tetragonal Li₂ZnSiS₄ (#82)
functional: hybrid DFT (HSE06)
E_f: -1.14 eV per atom